First-principles data

dittmarite-type KNiPO4·H2O / r2SCAN+rVV10 / net magnetic moment 0.00 μB per atom
Ba3Si2O7 (space group C2) / DFT-HSE06 / net magnetic moment 0.00 μB per atom
CsAu (space group P63/mmc) / r2SCAN+rVV10 / net magnetic moment 0.00 μB per atom
Bi2Se3 (space group Fddd) / r2SCAN+rVV10 / net magnetic moment 0.00 μB per atom
Fe3O2Br5 (space group No. 63) / r2SCAN+U+rVV10 / net magnetic moment 0.00 μB per atom
LaCrN3 (space group No. 15) / DFT-r2SCAN / net magnetic moment 0.00 μB per atom
BaAl2Ge2 (space group Pnma) / DFT-r2SCAN / net magnetic moment 0.00 μB per atom
Sr3Cu2O7 (space group No. 139) / DFT-r2SCAN / net magnetic moment 0.02 μB per atom
ReCl2F2 (space group No. 139) / r2SCAN+rVV10 / net magnetic moment 0.00 μB per atom
gamma′-Ni3Ga / r2SCAN+rVV10 / net magnetic moment 0.24 μB per atom [expt.: Ni3Ga (Pm-3m): saturation moment per atom = 0.122 μB (doped with 1 at.% Fe; printed per Fe atom, magnetization)]
TmAg4Zn (space group No. 36) / DFT-PBEsol (remark: 4f moments left out) / net magnetic moment 0.00 μB per atom
Rb2SrSnTe4 (space group No. 121) / r2SCAN+rVV10 / net magnetic moment 0.00 μB per atom
ScMn6Ga4Sn2 (space group No. 191) / DFT-r2SCAN / net magnetic moment 0.00 μB per atom
W2Mn3B5 (space group No. 63) / DFT-r2SCAN / net magnetic moment 0.77 μB per atom
LaAc3Fe4O12 (space group No. 167) / r2SCAN+U / net magnetic moment 0.00 μB per atom
Li2ThP2 (space group No. 164) / r2SCAN+rVV10 / net magnetic moment 0.00 μB per atom
V2NiGa (space group Ama2) / DFT-r2SCAN / net magnetic moment 0.00 μB per atom
GdCl2 (space group No. 164) / r2SCAN+rVV10 / net magnetic moment 0.00 μB per atom
PdZrF6 (space group R-3) / DFT-PBE / net magnetic moment 0.00 μB per atom
BiSbO3 (space group No. 216) / DFT-PBE / net magnetic moment 0.00 μB per atom
NbNCl2 (space group No. 11) / r2SCAN+rVV10 / net magnetic moment 0.00 μB per atom
KNaHfO3 (space group No. 15) / DFT-r2SCAN / net magnetic moment 0.00 μB per atom
La3Os2O10 (space group C2/m) / DFT-r2SCAN / net magnetic moment 0.00 μB per atom
Cs3GaTe3 (space group No. 189) / DFT-r2SCAN / net magnetic moment 0.00 μB per atom